First-principles data

1. Mg<sub>3</sub>HfZr<sub>12</sub> (P4/mmm), neutral Mg on the Zr site (site 5 of 5), 32 atoms per supercell, pure elements as reference: DFT-PBEsol ΔE<sub>f</sub> 0.42 eV
2. Sr<sub>2</sub>TiTaO<sub>6</sub> (Fm-3m), Rb atom occupying a Sr lattice site, 1/8 substitution: PET-OMAD-S (machine-learned potential) energy of substitution 1.50 eV
3. SrInN (P4/nmm), (100) surface, 5.8 Å film: vdW-DF2 VBM depth below vacuum 3.28 eV
4. SrAu<sub>2</sub>SiSe<sub>4</sub> (I222), (010) surface plane, 11.6 Å thick film: HISS calculated band gap 2.50 eV